At the r²SCAN+D3(BJ) level, magnesium at the silicon position (MgSi) (site 3 of 3) in moissanite-6H (SiC) (1 in 24) shows a net spin magnetic moment per cell of 2 μB and a maximum local spin moment of 0.361 μB.

At the r²SCAN+D3(BJ)-ATM level, a neutral strontium vacancy defect (VSr) in F6 Pd1 Sr1 (R3̄, no. 148) (32-atom cell) shows a net spin magnetic moment per cell of 2 μB and a maximum local spin moment of 0.264 μB.

At the r²SCAN+rVV10 level, Pb substituting for Li in LiMnBO3 (P-6) (1 in 6) (remark: not the ground state) shows a net spin magnetic moment per cell of 29 μB and a maximum local spin moment of 4.290 μB.

According to DFT-LDA, iridium at the gallium position (IrGa) in beta-GaSe (P6₃/mmc, no. 194) (1 in 16) has a net spin magnetic moment per cell of 0.000 μB and a maximum local spin moment of 0.000 μB.